Simulation summary

Crystal	Space group	Method	Long-wave birefringence by independent particles	Long-wave refractive index by independent particles
delafossite CuFeO2	-	r2SCAN+U with independent particles and r2SCAN+U's gap, at long wavelengths	0.132	2.83
HoCuO3	Pbcm, #57	r2SCAN+U with independent particles and r2SCAN+U's gap, at long wavelengths	0.577	2.70
GaGeSe	R-3m	r2SCAN+D4 with independent particles and HSE06's gap, at long wavelengths	0.066	3.00
Ba2CuO3	Immm, #71	r2SCAN+U with independent particles and r2SCAN+U's gap, at long wavelengths	0.772	2.42